Q: What does LDA give for Hf2Ga3C4 in P6_3/mmc, hexagonal?
A: The shear modulus G is 145 GPa and the Young's modulus (Y) is 351 GPa.